crystal; case; theory; remark; core-level In 3d binding-energy shift (relative to its element's mean in the defect-free film) [eV]
amorphous InGaZnO4 of low density (5.24 g/cm³); "In atom (with a share of the trapped electrons; neighbours O at 2.15, 2.23 and 2.40 Å; nearest metal Zn at 2.63 Å; 3.1 Å from the defect) at interstitial H (charge -1; as a hydroxyl; nearest metals Zn at 2.4 Å, Zn at 2.5 Å, Zn at 2.6 Å, In at 3.1 Å and Ga at 3.3 Å)"; HSE06 ΔSCF on r²SCAN geometries; "not checked against measurements; a learned potential made the glass; metals trap two of the electrons, and in HSE06 such forms are almost never as stable as charge +1; includes a lasting rearrangement of the glass; without the cell's charged background, about 0.2 eV higher per unit of positive charge"; -0.10